- BaLaSn$_2$O$_6$ (P4/mmm): r2SCAN meta-GGA (remark: doubtful) average DOS within approximately ±0.2 eV of the Fermi level 0.467 states/eV per atom
- O3PbPt (Cmcm, #63), on the lattice of BaPtO3: LMBJ directionally averaged hole effective mass (harmonic mean) 1.000 mₑ
- Zr$_6$GeSb$_2$ (P$\bar{6}$2m), P$\bar{6}$2m configuration, 50% heteroatomic pairs: AM05 average DOS within approximately ±0.4 eV of the Fermi level 0.637 states/eV per atom
- LaMnPtGe$_2$ (I$\bar{4}$m2): DFT-LDA magnetization M 0.0 μB/atom
- Sc$_6$SnGeS$_4$ (C2/m), uniaxially strained by -1% along [010]: HSE06 hybrid DFT average DOS within approximately ±0.4 eV of the Fermi level 0.402 states/eV per atom
- In3GaP4 (I-42m): r2SCAN meta-GGA Debye temperature (elastic) 334.5 K
- Pb$_4$H$_6$Cl$_{10}$Si$_4$ (P$\bar{1}$): HSEsol computed VBM–CBM gap 3.1 eV
- Nb$_2$MnPd$_9$ (P4/mmm): r2SCAN+rVV10 atomic volume 15 Å^3/atom
- CoTi$_3$Cu$_4$ (P4mm): PBEsol+SOC average DOS within approximately ±0.2 eV of the Fermi level 1.058 states/eV per atom
- Sc$_6$CSb (R$\bar{3}$), in the unit cell of Ti$_6$CSb: r2SCAN meta-GGA average DOS within approximately ±0.2 eV of the Fermi level 0.835 states/eV per atom
- MnB$_4$ (Pnnm), uniaxially strained by +1.5% along [001]: DFT (PBEsol) distance from manganese to the furthest atom in its first coordination sphere 2.233 Å, mean transverse strain ε$_{trans}$ -0.237 %
- Nb7Si (I4/mmm): MACE-MPA-0 (machine-learned potential) Hill shear modulus 30.99 GPa, VRH-averaged elastic modulus E 88.20 GPa, stiffness matrix element C11 242.8 GPa, stiffness matrix element C12 181.0 GPa, stiffness matrix element C13 162.5 GPa, stiffness matrix element C33 230.2 GPa